{"formula": "individual aluminum atom adsorbed on Si(111) whose outermost atoms are each terminated by one chlorine atom", "xc": "r2SCAN+rVV10", "remark": "may depend on the cell and k-mesh", "nearest Cl neighbor distance in the transition-state geometry of the most favorable hop [Å]": 2.51, "saddle-point height over the outermost atom of the clean surface, lowest-energy hopping path [Å]": 1.53, "absolute Hirshfeld spin moment of the adatom at the saddle point of the easiest hop [μ_B]": 0.00}